DFT results

compound & space group & case & functional & remark & result \\
\hline
amorphous indium gallium zinc oxide with an atomic ratio of In:Ga:Zn = 2:1:3 & - & In atom (bonded to 5 O; 2.92 Å from the defect) at interstitial H (charge -1; as a hydroxyl; nearest metals Zn at 2.5 Å, Ga at 2.7 Å, Zn at 2.7 Å, In at 2.9 Å and In at 2.9 Å) & r²SCAN & not checked against measurements; a learned potential made the glass; it may ionize in a larger cell; metals trap two of the electrons, and in HSE06 such forms are almost never as stable as charge +1; includes a lasting rearrangement of the glass; without the cell's charged background, about 0.2 eV higher per unit of positive charge; with the core hole its sign may differ & initial-state In 1s binding-energy shift (relative to its element's mean in the defect-free film) -0.30 eV; initial-state In 1s binding-energy shift (relative to the same atom without the defect) -0.06 eV \\
sapphire (alumina) & - & Cu at an interstitial site complexed with a La atom occupying an Al lattice site, charge +3, spin 1, about C1 symmetry, nucleus: O with 1 Cu at 1.87 Å, 3 Al at 1.89 to 2.11 Å and 1 La at 2.53 Å, 1.87 Å from the atom with the most spin & HSE & - & net p spin on the atom (in its PAW sphere) 0.165 electrons \\
hexagonal boron nitride & - & C atom occupying a N lattice site complexed with a C atom occupying a N lattice site, at the measured lattice, charge -1, spin 1/2, about C2v symmetry, nucleus: B with 1 N at 1.47 Å and 2 C at 1.48 Å, 1.48 Å from the atom with the most spin & HSE & - & quadrupole coupling eQVzz/h of ¹¹B 3.99 MHz; field-gradient asymmetry η 0.52; net spin on the atom (in its Voronoi cell) -0.038 electrons; net s spin on the atom (in its PAW sphere) -0.006 electrons; net p spin on the atom (in its PAW sphere) -0.034 electrons \\
S diffusion in bulk hcp Ru & - & - & GGA-PBEsol & the same calculation in r2SCAN missed its lab check & activation energy including any defect formation 3.23 eV \\
rhombohedral LaAlO3 & R-3c & Co on Al's site, in its lowest form at each charge & r²SCAN & rough, as the host's stress is far from linear; a doubtful electronic state; not checked against measurements & relaxation volume (charge +1, Fermi level at the valence band top) -0.4 Å³; relaxation volume (charge +1, Fermi level at the conduction band bottom) -1.3 Å³ \\
hydroxylated m-HfO$_{2}$($\bar{1}$11) with 2.3 terminal and 2.3 bridging OH per nm² & - & reaction O-H* + NbCl5 → O-NbCl4* + HCl (first ligand exchange), 1.31 nm² cell & HSE06-D3(BJ)//r2SCAN+rVV10 & not checked against measurements & reaction energy (from the separated reactants to the separated products, at the best site found) -2.51 eV \\
BAs (F-43m) with S on 1.56% of the As sites (5.7×10²⁰ cm⁻³) & - & periodic array of neutral dopants, at the undoped r2SCAN lattice, no spin-orbit coupling & LAK on r2SCAN geometries & not checked against measurements & Fermi level above the conduction band edge (undoped host with as many electrons in jellium) 0.192 eV \\
InGaZnO$_{4}$ with an amorphous structure & - & In atom (with a share of the trapped electrons; neighbours O at 2.18, 2.48 and 2.50 Å; nearest metal Zn at 3.24 Å; 2.26 Å from the defect) at an O vacancy holding two H (charge 0; as one H on metal and a hydroxyl; the missing O was bonded to 3 In; nearest metals In at 2.0 Å, In at 2.2 Å, In at 2.3 Å, Zn at 3.0 Å and In at 3.2 Å) & LAK ΔSCF on r2SCAN geometries & not checked against measurements; a learned potential made the glass; includes a lasting rearrangement of the glass & core-level In 3d binding-energy shift (relative to its element's mean in the defect-free film) -0.43 eV \\
the gas-phase ion-pair formation e⁻ + Zr(OMe)4(NHMe2) → Zr(OMe)4⁻ + HNMe2⁺ + e⁻ & - & - & B2GP-PLYP-D3(BJ)//ωB97X-D3(BJ) & not checked against measurements & thermochemical threshold energy at 0 K 9.54 eV \\
regular Hf atom (as a self-trapping site) near the interface of HfO2/SiO2 on Si(001) (model 2) & - & 0.5 Å into the amorphous SiO2 from interface 2, the first interface of SiO2 with HfO2, at a site bonded to 5 O & HISS & one site in one model; shallow levels aren't counted & stable charge across the gap of Si 0.00 e \\
β-Si$_{3}$N$_{4}$(0001) (NH$_{2}$: 6.0/nm², NH: 6.0/nm²) & - & reaction Si-N-H* + Ti(NMe2)4 → Si-N-Ti(NMe2)3* + HNMe2 (next cycle's ligand exchange; following N-H* + SiCl4 → N-SiCl3* + HCl and then N-SiCl3* + NH3 → N-SiCl2(NH2)* + HCl and then N-SiCl2(NH2)* + NH3 → N-SiCl(NH2)2* + HCl and then N-SiCl(NH2)2* + NH3 → N-Si(NH2)3* + HCl; the grafted Si is bonded to one NH of the surface), 1.50 nm² cell & HSE06-D3(BJ)//r2SCAN+rVV10 & r2SCAN+rVV10 missed its lab check on barriers & activation barrier (from the adsorbed state) 0.72 eV; transition-state energy (relative to the separated reactants) -0.05 eV; reverse barrier (from the adsorbed products) 0.31 eV \\
GaN, layered hexagonal, buckling suppressed by constraint, cation-site dopants Li (12.5%) and Si (25%) & - & stress-free, one quasi-random Ga30Si12Li6N48 cell & r²SCAN & not checked against measurements & energy relative to the wurtzite phase 419.5 meV per formula unit \\
CH$_{3}$CHCH$_{2}$N(CH$_{3}$)CH$_{3}$* dissociation to CH$_{3}$CHCHN(CH$_{3}$)CH$_{3}$* and H* on NiSi(010) with mixed Ni/Si termination (indexed with b < a < c) & - & - & rev-vdW-DF2 & not checked against measurements & reaction energy (each species adsorbed separately) 0.21 eV \\
amorphous oxide of Ga and Zn in the atomic ratio 1:5 & - & O atom (bonded to 4 Zn at 1.87 to 2.02 Å) (the higher in coupling of 2 such), defect-free, quenched sample 6 & r2SCAN with semicore states & such values missed their lab check; a learned potential made the glass & quadrupole coupling C_Q of ¹⁷O 2.47 MHz \\
HfZrO4 & P-1 & Rh on Zr's site, an ordered alloy & HSE & this charge state isn't settled & distance from the Rh atom to its nearest neighbour, O (charge +3) 1.81 Å; displacement of the Rh atom from the lattice site (charge +3) 0.43 Å; distance from the Rh atom to its nearest neighbour, O (charge +1) 1.89 Å; displacement of the Rh atom from the lattice site (charge +1) 0.20 Å; distance from the Rh atom to its nearest neighbour, O (charge 0) 1.93 Å; displacement of the Rh atom from the lattice site (charge 0) 0.21 Å \\
methylated silica glass (SiCOH) with equal numbers of methyl groups and Si atoms (simulation cell Si$_{22}$C$_{22}$O$_{33}$H$_{66}$) & - & reaction Si-CH3 + CH3OH → Si-OCH3 + CH4 of one molecule with one Si-CH3 bond, at one 1.84 Å bond picked for a low transition state, with the attacked Si bonded to 3 O and 1 C, and the leaving C to 3 H and 1 Si at angles of 111°, 111° and 112° to the bond & r2SCAN on r2SCAN+rVV10 geometries & the same calculation in r2SCAN+rVV10 missed its lab check on reaction energies; the glass is a bond-switching model & reaction energy (from the free gas and the empty glass, with the by-product removed to the gas, negative if favourable) -1.16 eV \\